Crystal & Symmetry & System & Theory & N$_{2}$ mass uptake (step 1) [%] \\
\hline
orthorhombic LaCu$_{4}$Ga & Cmmm & species: N2, start: crystal & r²SCAN & 0.9 \\